Computed values

DFT-PBEsol run on cubic Ir₇Cu in Fm-3m, #225, Au_Cu, 1 out of 4 finished: substitutional energy = 0.97 eV
DFT-PBEsol run on tetragonal RhPt₂CuAl₈ in P422, #89, Ga_Al, 1 out of 16 finished: substitutional energy = 0.27 eV
SG4 run on monoclinic Sc₄Al₃N₇ in C2/m, #12, Cd_Al (site 1 of 2), 1 out of 9 finished: substitutional energy = 5.11 eV
PET-OMat-S (machine-learned potential) run on rhombohedral La₆Rh₂CoPt in R3, #146, Ag_Rh (next to 1 Co and 6 La), 1 out of 8 finished: substitutional energy = 1.40 eV